Simulation summary

Calculations on the H<sub>i</sub> defect in wurtzstannite Cu<sub>2</sub>Se<sub>4</sub>SiZn with the study of a defect (r²SCAN, against HSE06's band edges) yield an energy of formation of the defect with the Fermi energy at the gap centre, in the growth limit that favours it of 1.77 eV.
Calculations on the Cu<sub>i</sub> defect in GaO<sub>6</sub>Y<sub>3</sub> (space group Cmc2<sub>1</sub>, no. 36) with the study of a defect (r²SCAN, against HSE06's band edges) yield an energy of formation of the defect with the Fermi energy at the gap centre, in the growth limit that favours it of 2.68 eV and a Cu_i formation energy (E<sub>F</sub> at midgap, elemental Cu reference) of 2.68 eV.
Calculations on Zn on Bi's site in BiNbO4 (space group P-1) with the study of a defect (r²SCAN, against HSE06's band edges) yield an energy of formation of the defect with the Fermi energy at the gap centre, in the growth limit that favours it of 0.64 eV.
With the study of a defect (r²SCAN+rVV10, against HSE06's band edges, with one trapped carrier's self-interaction removed), we obtain for the Zn<sub>Al</sub> defect in Al<sub>2</sub>SeTe<sub>2</sub> (space group Cmc2<sub>1</sub>, no. 36) an energy of formation of the defect with the Fermi energy at the gap centre, in the growth limit that favours it of -0.02 eV.
With the study of a defect (r²SCAN, against HSE06's band edges), we obtain for the N<sub>O</sub> defect in Au<sub>2</sub>HfMgO<sub>4</sub> (space group Pbcm, no. 57) an energy of formation of the defect with the Fermi energy at the gap centre, in the growth limit that favours it of 3.82 eV.
With the study of a defect (r²SCAN, against HSE06's band edges), we obtain for the F<sub>i</sub> defect in AlO<sub>4</sub>Ta (space group I4<sub>1</sub>md, no. 109) an energy of formation of the defect with the Fermi energy at the gap centre, in the growth limit that favours it of 3.13 eV and a F_i formation energy (E<sub>F</sub> at midgap, elemental F reference) of 0.17 eV.
Calculations on the Si<sub>P</sub> defect in red P<sub>2</sub>Zn with the study of a defect (r²SCAN, against HSE06's band edges) yield an energy of formation of the defect with the Fermi energy at the gap centre, in the growth limit that favours it of 1.39 eV.
Calculations on a vanadium atom occupying a titanium lattice site in BaO<sub>11</sub>Ti<sub>5</sub> (space group P2<sub>1</sub>/c, no. 14) with the study of a defect (r²SCAN, against HSE06's band edges) yield an energy of formation of the defect with the Fermi energy at the gap centre, in the growth limit that favours it of -0.34 eV.
With the study of a defect (r²SCAN+rVV10, against HSE06's band edges), we obtain for H in an interstitial position (H(i)) in HgSc2F6 (space group Fd-3m, #227) an energy of formation of the defect with the Fermi energy at the gap centre, in the growth limit that favours it of 1.81 eV.
With the study of a defect (r²SCAN, against HSE06's band edges, with one trapped carrier's self-interaction removed), we obtain for the Sr<sub>Y</sub> defect in O<sub>3</sub>RhY (space group Pnma, no. 62) an energy of formation of the defect with the Fermi energy at the gap centre, in the growth limit that favours it of 0.21 eV.
Calculations on the V<sub>O</sub> defect in HgO<sub>3</sub>Ti (space group P2<sub>1</sub>/c, no. 14) with the study of a defect (r²SCAN, against HSE06's band edges) yield an energy of formation of the defect with the Fermi energy at the gap centre, in the growth limit that favours it of 0.99 eV.
With the study of a defect (r²SCAN, against HSE06's band edges), we obtain for interstitial H in CdZn3Te4 (space group I-42m) an energy of formation of the defect with the Fermi energy at the gap centre, in the growth limit that favours it of 2.15 eV.